DFT results

Mg$_{5}$Au$_{4}$Ge (space group P4/mmm, no. 123), neutral V$_{\mathrm{Mg}}$ / r²SCAN / change in total cell magnetization due to one vacancy 0.00 μB
Mg$_{4}$CdSe$_{5}$ (space group Cmc2$_{1}$, no. 36), neutral V$_{\mathrm{Se}}$ / r2SCAN+rVV10 / change in total cell magnetization due to one vacancy 0.00 μB
AgPS (space group Pnma, no. 62), neutral V$_{\mathrm{Ag}}$ / r²SCAN / change in total cell magnetization due to one vacancy 0.00 μB
CuGePS (space group R3m, no. 160), neutral V$_{\mathrm{Cu}}$ / r²SCAN / change in total cell magnetization due to one vacancy 0.00 μB
cubic Y$_{2}$O$_{3}$, neutral V$_{\mathrm{O}}$ / r²SCAN / change in total cell magnetization due to one vacancy 0.00 μB
Ca$_{3}$Pd$_{6}$Sn$_{5}$ (space group Pmmn, no. 59), neutral V$_{\mathrm{Ca}}$ / r²SCAN / change in total cell magnetization due to one vacancy 0.00 μB
2H delafossite YCuO$_{2}$, neutral V$_{\mathrm{O}}$ / r²SCAN / change in total cell magnetization due to one vacancy 0.00 μB
CaRhAs2 (space group Pnma), neutral Ca vacancy / r²SCAN / change in total cell magnetization due to one vacancy 0.00 μB
UPt$_{3}$ (space group P6$_{3}$/mmc, no. 194), neutral V$_{\mathrm{U}}$ / r²SCAN / change in total cell magnetization due to one vacancy -4.01 μB
Ca$_{2}$Au$_{6}$Sb (space group P$\bar{3}$, no. 147), neutral V$_{\mathrm{Ca}}$ / r²SCAN / change in total cell magnetization due to one vacancy 0.00 μB
Pr3AsBr3 (space group I4132), neutral missing Br atom / r2SCAN+rVV10 (remark: 4f moments left out) / change in total cell magnetization due to one vacancy 0.00 μB
Ba$_{4}$Zr$_{3}$TiO$_{12}$ (space group I4mm, no. 107), neutral V$_{\mathrm{O}}$ / r²SCAN / change in total cell magnetization due to one vacancy 1.19 μB